Calculated properties

When La4InSnSi4 in P4/m (at 6 GPa) is calculated with r2SCAN meta-GGA, the average volume per atom is 23.6 Å^3/atom.
We ran PBE+D3(BJ) on Ag₇In₃ intermetallic in P3m1 ((0001) in-plane biaxial strain of -1.5%) and found that its density of states N(E) averaged over approximately EF ± 0.2 eV is 0.324 states/eV per atom and its average in-plane normal stress (+ tensile, − compressive) is -2.274 GPa.
When Al₂AsSb in R3m is calculated with SevenNet-0 (machine-learned potential), the lowest Γ-point phonon frequency excluding acoustic modes (imaginary reported as negative) is 67.51 cm-1.
When Nb₂SiC in P4/mmm ((001) in-plane biaxial strain of -1%) is calculated with DFT (PBE), the out-of-plane strain ε⊥ for the (001) orientation is 0.361 %.
We ran DFT-LDA on B2 HfRu and found that its density of states N(E) averaged over approximately EF ± 0.2 eV is 0.236 states/eV per atom and its Fermi-surface average of vF is 6.824 10⁵ m/s.
We ran SevenNet-0 (machine-learned potential) on TaNb5As2P4 in Imm2 and found that its formation energy is -0.83 eV per atom.
We ran r2SCAN meta-GGA on V₂S₃Se in P3m1 and found that its total magnetic moment per atom is 0.31 Bohr magnetons per atom.
We ran HSE06@PBE on yttrium aluminum oxide (YAl₃O₆) in R3 (-3.6% [0001] uniaxial strain) and found that its theoretical VBM–CBM gap is 6.77 eV.